Calculated properties

cadmium(II) telluride (CdTe), (110) surface plane, 4.7 Å thin film
functional: revPBE
remark: doubtful: it includes the strain energy of another functional's geometry
surface energy: 0.10 J/m2

NbWS4 in P1
functional: PBE+D3(BJ)
remark: doubtful
density of states N(E) averaged over approximately E_F ± 0.4 eV: 0.419 states/eV per atom

Al4BaHf in #216, titanium atom occupying a hafnium lattice site, 1/4 substitution
functional: GGA-PBE
remark: doubtful
density of states N(E) averaged over approximately E_F ± 0.4 eV: 0.604 states/eV per atom
M_tot per cell: 2.353 Bohr magnetons
maximum atom-resolved spin moment: 1.040 Bohr magnetons

Al4SSeTe2, isolated sheet
functional: r²SCAN
remark: doubtful: the cell and its end members may not have kept one structure
mixing energy relative to isostructural Al2TeSe and Al2TeS sheets: -0.893 meV/atom

AgMg in #166, (11-20) surface plane, 8.9 Å thin film
functional: BLYP
density of states N(E) averaged over approximately E_F ± 0.2 eV: 0.339 states/eV per atom

monoclinic Cr3Se4 in C2/m, (001) surface, 17.2 Å film
functional: GGA-PBEsol
remark: doubtful: it includes the strain energy of another functional's geometry
surface energy: 1.24 J/m2

Ga5InS2Se4 in #8
functional: HSE06@PBE
calculated band gap: 1.61 eV

MgO5Zn4 in #160, neutral vacancy on the oxygen sublattice (site 2 of 5), 30-site supercell
functional: optB88-vdW
calculated width of the largest electronic gap close to E_F: 0.631 eV
calculated occupied-unoccupied gap: 0.631 eV
lab value: Zn0.8Mg0.2O (alloy, wurtzite, P63mc): optical gap 3.75 eV (film, 300 K, nominal composition, Mg fraction 0.1725 by EDX, Tauc plot of absorption)

La8O4Se7S in P1
functional: PBE+D3(BJ)
remark: doubtful: it includes the strain energy of another functional's geometry
formation energy: -2.69 eV per atom

Sn2S2SeTe in P1, As substituting for S (site 4 of 4), 1 in 8
functional: MACE-MPA-0 (machine-learned potential)
remark: doubtful: it includes the strain energy of another functional's geometry
substitutional energy: 1.30 eV

gallium monophosphide (GaP), (110)-oriented film, approximately 8 Å thick, with N on the outermost P sites
functional: GGA-PBEsol
avg. NN distance r_NN: 2.051 Å
thickness between the outermost atoms: 4.794 Å
substituent–host NN distance in the slab: 1.910 Å

Al3AsIn3P3Sb2 in #25
functional: PET-OMat-S (machine-learned potential)
longitudinal sound speed in the polycrystalline material: 4.625 km/s
shear sound speed (polycrystalline): 2.571 km/s
θ_D from elastic constants: 285.2 K

MoS2Se3TeW2, isolated sheet
functional: GGA-PBE
avg. NN distance r_NN: 2.507 Å
thickness between the outermost atoms: 3.606 Å
lattice parameter a: 3.307 Å
b lattice parameter: 17.16 Å
average distance from S to its 3 nearest neighbors: 2.426 Å
average distance from Te to its 3 nearest neighbors: 2.720 Å

HfS4Zr in #10
functional: PBE+D3(BJ)
mean layer spacing: 5.735 Å

SrPb3S2Se2 in R-3m, K substituting for Sr, 1 in 4
functional: GGA-PBE
calculated width of the largest electronic gap close to E_F: 0.763 eV
calculated occupied-unoccupied gap: 0.000 eV

H4SnN2F2 in C2/m, sheet, 1 layer
functional: rev-vdW-DF2
E_vac − E_VBM: 6.23 eV

Al2GaP3 in #44
functional: RPBE
calculated width of the largest electronic gap close to E_F: 1.742 eV
calculated occupied-unoccupied gap: 1.742 eV

NbCo2Al in P4/mmm, (110) surface, 5.9 Å film
functional: PET-OMat-S (machine-learned potential)
surface energy: 2.20 J/m2

InF3 in R-3c
functional: GGA-PBE
lattice parameter a: 5.540 Å
c-axis length: 14.63 Å
lab value: a = 5.419, c = 14.43 Å (VF3 type)

GaInO6Sc2 in #146
functional: GGA-PBE
remark: doubtful: it includes the strain energy of another functional's geometry
energy relative to the composition-weighted average of ScInO3 and ScGaO3 in their R32 forms: -1.624 meV/atom

Cd4MgS5SeZn in #6
functional: MACE-MPA-0 (machine-learned potential)
mean atomic volume: 25.3 Å³ per atom

Ge8S2SeTe5, isolated sheet
functional: LDA
remark: doubtful
electron affinity χ: 3.66 eV

Ga3AsSb2 in P3m1, (11-20) surface, 4.3 Å film
functional: GGA-PBE
avg. NN distance r_NN: 2.548 Å
film thickness measured between the outermost atomic centers: 2.901 Å
separation of the closest pair of atoms: 2.449 Å

Al2AsGa2P3 in #8, (010) surface plane, 9.8 Å thin film
functional: HSE06@PBE
calculated lowest direct bandgap: 2.501 eV

Ba2Sn in #62, cadmium atom occupying a tin lattice site, 1/8 substitution
functional: HSEsol
M_tot per cell: 2 Bohr magnetons
maximum atom-resolved spin moment: 0.148 Bohr magnetons

dirubidium tungstate (Rb2WO4) in #2, neutral vacancy on the oxygen sublattice (site 1 of 3), 28-site supercell
functional: HSE06@PBE
calculated width of the largest electronic gap close to E_F: 3.617 eV
calculated occupied-unoccupied gap: 3.617 eV

Ni in Fm-3m, (111) surface, 4.1 Å film
functional: GGA-PBEsol
remark: doubtful: it includes the strain energy of another functional's geometry
surface energy: 2.29 J/m2
lab value: Ni (Fm-3m): mean surface energy 2.28 J/m² (solid-vapor surface)

Co2Mn in #164, (0001) surface plane, 6.0 Å thin film
functional: LDA
remark: doubtful
WF: 5.22 eV

Cd2SeTe in #156
functional: GGA-PBEsol
remark: doubtful: it includes the strain energy of another functional's geometry
formation energy: -0.44 eV per atom

AlInO3 in #12, (100) surface plane, 12.6 Å thin film
functional: GGA-PBE
electron affinity χ: 4.06 eV

W in Im-3m, (110) surface, 13.4 Å film
functional: GGA-PBEsol
density of states N(E) averaged over approximately E_F ± 0.2 eV: 0.618 states/eV per atom

In2Ga in Fmmm
functional: GGA-PBEsol
formation energy: 0.03 eV per atom